DFT results

formula  system  theory  internuclear distance of the scissile Sn–O bond to the leaving group [Å]  magnitude of the imaginary vibrational frequency [cm-1]  r(Sn–F, forming) [Å]  ∠(incoming group···central atom–leaving group) [degrees]
the first transition state in the aqueous cleavage of the Sn-O bond of Sn(OH)-OSnOH (a cluster model of SnO) by HF with H3O⁺  3 further explicit waters, etchant at 1 mol/L, its parts already together, a path on which the metal first binds the new group; at this point: Sn-F forms  B3LYP-D4/C-PCM  2.140  86  2.988  75